Computed values

crystal	space group	theory	magnetic moment per atom [Bohr magnetons per atom]
NbPdCa2O6	P21/m	DFT (r2SCAN)	0.00
Sr3CaAs2N	Immm	r2SCAN+rVV10	0.00